Crystal	Symmetry	Method	Remark	Energy of formation [eV/atom]	observed
TaH	Cccm	PET-MAD-S 1.6 (machine-learned potential)	-	-0.18	-
Hf2TiSiC4	P3m1	AM05	doubtful: it includes the strain energy of another functional's geometry	-0.09	-
tin(IV) oxide (SnO2)	No. 62	SCAN+rVV10	-	-1.77	SnO2 (P42/mnm): formation enthalpy = -2.005 eV/atom (298 K, CO/CO2 equilibrium)
In4P3Sb	R3m	SCAN	doubtful: it includes the strain energy of another functional's geometry	-0.25	-